r2SCAN+rVV10 predicts that an ultrathin sheet of Mo₂Te₃S (Cm, No. 8) (2 layers) has a cleaving energy of 0.4 J/m^2.
SevenNet-0+D3(BJ) (machine-learned potential) predicts that Zn₆SeTe₅ (C2, No. 5) (remark: without LO-TO splitting) has a maximum zone-center phonon frequency (no LO-TO splitting) of 189 cm⁻¹.
DFT-LDA predicts that a sheet of Mo2S3Se (Cm) (4 layers) (remark: doubtful) has a CBM depth below vacuum of 5.6 eV.
RPBE gives the (101̄0) face of wurtzite BP (P6₃mc, No. 186) (11.1 Å film) a CBM depth below vacuum of 4.3 eV.